Computed values

Calculations on the (110) face of AgCu2Al3 (P2/m, #10) (7.1 Å thick film) with LDA (remark: doubtful: it includes the strain energy of another functional's geometry) yield a surface energy γ of 0.87 J m-2.